Computed values

Crystal & Space group & System & lab value & Theory & Remark & Surface energy γ [J/m²] \\
\hline
MnNi$_{3}$ & #139 & (100) facet, 3.5-Å-thick slab & - & BEEF-vdW & not the ground state; doubtful: it includes the strain energy of another functional's geometry & 1.98 \\
AgAlCd$_{2}$Se$_{4}$ & #121 & (100) facet, 6.0-Å-thick slab & - & DFT (LDA) & doubtful: it includes the strain energy of another functional's geometry & 0.66 \\
cobalt diselenide (CoSe$_{2}$) & #12 & (100) facet, 8.8-Å-thick slab & - & HSE03 & doubtful: it includes the strain energy of another functional's geometry & 0.73 \\
Ag$_{4}$PdSn & #12 & (100) facet, 8.6-Å-thick slab & - & DFT-HSE06 & doubtful: it includes the strain energy of another functional's geometry & 0.82 \\
CoGa$_{4}$Sc$_{5}$ & #123 & (110) facet, 9.1-Å-thick slab & - & DFT-r2SCAN & - & 1.35 \\
rutile ruthenia & - & (100) facet, 8.9-Å-thick slab & - & MACE-MPA-0 (machine-learned potential) & - & 1.32 \\
BaBiLi & #129 & (100) facet, 12.4-Å-thick slab & - & WC & doubtful: it includes the strain energy of another functional's geometry & 0.70 \\
Al$_{3}$Pt$_{2}$Ru$_{2}$Ti & #99 & (110) facet, 8.7-Å-thick slab & - & DFT-HSE06 & doubtful: it includes the strain energy of another functional's geometry & 1.93 \\
FrCuO & Cmcm & (100) surface, 15.2 Å film & - & r2SCAN+D4 & - & 0.30 \\
SrMgZnGe2 & I-4m2 & (100) surface, 4.4 Å film & - & SG4 & doubtful: it includes the strain energy of another functional's geometry & 0.88 \\
CrV$_{7}$ & #139 & (100) facet, 10.4-Å-thick slab & - & DFT-r2SCAN & - & 2.73 \\
Co$_{2}$Cu$_{5}$ & #12 & (100) facet, 4.1-Å-thick slab & - & optPBE-vdW & doubtful: it includes the strain energy of another functional's geometry & 1.75 \\
Pd7GaAs2 & I4/mmm & (100) surface, 5.9 Å film & - & DFT-PBEsol & - & 1.30 \\
hcp Co & P63/mmc & (0001) surface, 13.9 Å film & Co (β (HCP), P63/mmc): mean surface energy = 2.1 J/m² & PET-OMat-S (machine-learned potential) & - & 2.11 \\
NiSSe & #198 & (001) facet, 5.7-Å-thick slab & - & r2SCAN+rVV10 & doubtful: it includes the strain energy of another functional's geometry & 0.49 \\
CuPt$_{2}$ & #63 & (001) facet, 5.8-Å-thick slab & - & PET-OMat-S (machine-learned potential) & - & 1.89 \\